{"formula": "gaseous InMe2Ph", "case": "name: dimethyl(phenyl)indium", "xc": "ωB97X-D3(BJ)", "min. In-C distance (centre to ligand) [angstrom]": 2.141, "max. central atom-ligand distance d(In-C) [angstrom]": 2.148, "smallest C–In–C bond angle [°]": 117, "largest C–In–C bond angle [°]": 125}
{"formula": "gaseous InMe(nBu)⁺", "case": "singlet, cation of: butyl(methyl)indium", "xc": "ωB97X-D3(BJ)", "min. In-C distance (centre to ligand) [angstrom]": 2.083, "max. central atom-ligand distance d(In-C) [angstrom]": 2.093, "carbon–indium–carbon angle [°]": 177}